{"compound": "Nb5Au2", "space_group": "I4/mmm", "method": "r²SCAN", "CIE 1976 lightness": 80, "color coordinate a*": -1, "b* coordinate in CIELAB colour space": 2, "CIELAB chroma": 2}